[r2SCAN+rVV10] UTa2OS6Cl6 [P-1]: hole effective mass along [100] = 32 m0
[r2SCAN] Ba2Si5N8 [Pmn2_1, orthorhombic]: hole effective mass along [100] = 0.78 m0, b-axis hole effective mass = 11 m0, hole effective mass along the c axis = 12 m0
[r2SCAN+rVV10] C8H19NO8 [P-1, triclinic]: m_h* (6° from a) = 34 m0, hole mass m_h at 11° off the b-axis = 46 m0
[r2SCAN] NH4LaCl4 [I4_1/a, tetragonal]: m_h (∥ ab) = 3.4 m0, hole effective mass along the c axis = 0.75 m0
[r2SCAN+rVV10] CsLiZn2Cl6 [C2/c, monoclinic]: hole effective mass at 2° from [10−1] = 1.5 m0, valence-band hole effective mass at an angle of 24° to the reciprocal axis c* = 4.1 m0, b-axis hole effective mass = 19 m0
[r2SCAN+rVV10] TlPdAuCl6 [Cm]: m_h* (3° from a) = 3.5 m0, b-axis hole effective mass = 4.5 m0, valence-band hole effective mass at an angle of 3° to the reciprocal axis c* = 8.8 m0
[r2SCAN] RbBrF6 [R-3]: m_h (∥ ab) = 18 m0, hole effective mass along the c axis = 7.9 m0
[r2SCAN+rVV10] RbNaPoCl6 [P312]: m_h (∥ ab) = 36 m0, hole effective mass along the c axis = 16 m0
[r2SCAN+rVV10] CsLuTe2 [P6_3/mmc, hexagonal]: m_h (∥ ab) = 0.41 m0
[r2SCAN] KBiZn4O7 [P6_3mc, hexagonal]: m_h (∥ ab) = 2.1 m0, hole effective mass along the c axis = 13 m0
[r2SCAN+rVV10] Sr2ScO3Br [P4/nmm, tetragonal]: m_h (∥ ab) = 1.2 m0
[r2SCAN+rVV10] Rb2Nb3Cl9 [C2/m]: effective mass of holes at 14° to the bc-plane normal = 7.2 m0, b-axis hole effective mass = 9.5 m0, hole mass 14° off the c-axis = 29 m0
[r2SCAN+rVV10] C18H18Br2N2 [P2_1/c, monoclinic]: hole effective mass at 7° from [101] = 5.4 m0
[r2SCAN+U] Ca2MnPuO6 [R-3]: m_h (∥ ab) = 1.1 m0, hole effective mass along the c axis = 1.8 m0
[r2SCAN] InNbF5 [Imma, orthorhombic]: hole effective mass along [100] = 5.0 m0, hole effective mass along the c axis = 11 m0
[r2SCAN+U] LaMoO4 [Cmcm, orthorhombic]: hole effective mass along [100] = 1.7 m0, hole effective mass along the c axis = 4.2 m0, b-axis hole effective mass = 13 m0
[r2SCAN+rVV10] C12H5Cl2N5O7 [P-1]: hole effective mass at 7° from [01−1] = 4.2 m0, effective mass of holes at 15° to the bc-plane normal = 30 m0, hole effective mass at 27° from [011] = 48 m0
[r2SCAN] SnP4O11 [Cmce, orthorhombic]: hole effective mass along the c axis = 4.6 m0, b-axis hole effective mass = 7.8 m0, hole effective mass along [100] = 12 m0
[r2SCAN+rVV10] Rb2PbCd2Te4 [C2/m, monoclinic]: b-axis hole effective mass = 0.38 m0, hole effective mass along the c axis = 0.71 m0, effective hole mass m_h along the reciprocal axis a* = 44 m0
[r2SCAN] Y3O3Te [R-3, rhombohedral]: m_h (∥ ab) = 1.8 m0, hole effective mass along the c axis = 11 m0
[r2SCAN+rVV10] Tl2Sc2TeS6 [C2/m, monoclinic]: hole mass 4° off the c-axis = 0.40 m0, b-axis hole effective mass = 1.7 m0, effective mass of holes at 4° to the bc-plane normal = 1.8 m0
[r2SCAN+rVV10] RbLiCe2S4 [Cmcm, orthorhombic]: hole effective mass along [100] = 26 m0
[r2SCAN+U] Sr2CrHfO6 [I4/m, tetragonal]: m_h (∥ ab) = 5.8 m0, hole effective mass along the c axis = 2.8 m0
[r2SCAN+rVV10] Bi2MgF12 [P-1, triclinic]: hole mass m_h at 6° off the b-axis = 5.5 m0, effective mass of holes at 19° to the bc-plane normal = 31 m0
[r2SCAN+rVV10] NaH6TeO6F [R3, rhombohedral]: m_h (∥ ab) = 24 m0, hole effective mass along the c axis = 5.8 m0
[r2SCAN+U] FeCrTeO6 [P4_2nm, tetragonal]: m_h (∥ ab) = 3.4 m0, hole effective mass along the c axis = 22 m0
[r2SCAN] Rb2SrThO4 [P2/m]: hole effective mass at 6° from [10−1] = 0.79 m0, m_h* along [101] = 7.2 m0, b-axis hole effective mass = 8.2 m0
[r2SCAN] SrYCuS3 [Cmcm, orthorhombic]: hole effective mass along [100] = 0.65 m0, hole effective mass along the c axis = 1.4 m0, b-axis hole effective mass = 2.5 m0
[r2SCAN] CsAgBe2F6 [C2/c, monoclinic]: hole mass 6° off the c-axis = 17 m0, b-axis hole effective mass = 48 m0
[r2SCAN+U] MgCr2Ge4O12 [C2]: b-axis hole effective mass = 6.2 m0, hole mass 5° off the c-axis = 7.9 m0, effective mass of holes at 5° to the bc-plane normal = 27 m0
[r2SCAN] PbBi6O4(PO4)4 [P-1, triclinic]: effective mass of holes at 12° to the bc-plane normal = 3.6 m0, hole effective mass at 22° from [01−1] = 3.9 m0, hole effective mass at 11° from [011] = 9.6 m0
[r2SCAN] Tl3Y2CrS6 [C2/m, monoclinic]: hole effective mass m_h* normal to the (001) plane = 0.21 m0, hole effective mass along [100] = 0.74 m0, b-axis hole effective mass = 0.77 m0